| Formula | Space group | Method | Total magnetic moment per atom [Bohr magnetons per atom] |
|---|---|---|---|
| calcite-type FeBO$_{3}$ | - | r2SCAN+U | 0.00 |
| rhombohedral Cu$_{3}$Co$_{2}$O$_{8}$ | R3m, #160 | r²SCAN | 0.08 |
| monoclinic RbKMnAl$_{4}$O$_{9}$ | Cm, #8 | r2SCAN+U | 0.00 |
| NiTa2S6 | C2/m | r²SCAN | 0.00 |